Simulation summary

crystal  system  theory  remark  Hf 4f7/2 CLS relative to the substrate component [eV]
hydroxylated ($\bar{1}$11) face of monoclinic-phase HfO$_2$ bearing 2.3 terminal and 2.3 bridging OH groups per square nanometer  surface Hf atom (bonded to 6 O and H; 1.7 Å below the adsorbate-free surface's top heavy atom; one of 2 alike) beside intact adsorbed SiH2(NMe2)2, surface concentration Γ = 0.76 nm⁻²  HSE06 ΔSCF on r2SCAN+rVV10 geometries  its lab check passed, but had no case like this; a bond of the surface opens; less sure for a transition metal in a compound  -0.01